DFT results

## Pd2Au3Cd2Si3 (P2/m)
PBEsol results
formation energy: -0.19 eV per atom

## HfSnGe2O8 (Cm, No. 8)
PBE results
formation energy: -1.99 eV per atom

## TaSnS4 (Cmmm, No. 65)
r2SCAN results
remark: doubtful: it includes the strain energy of another functional's geometry
formation energy: -0.69 eV per atom

## GaBAsSb (R3m, No. 160)
PBE+D3 results
formation energy: 0.06 eV per atom

## SrCaTiSnO6 (Pmm2)
LDA results
formation energy: -3.00 eV per atom

## CaGe2 (P-3m1, No. 164)
PBE results
formation energy: -0.46 eV per atom

## Ti3Mo3C5 (Cm, No. 8)
PET-OMAD-S (machine-learned potential) results
formation energy: -0.61 eV per atom

## ScAg2 (I4/mmm, No. 139)
WC results
remark: doubtful: it includes the strain energy of another functional's geometry
formation energy: -0.33 eV per atom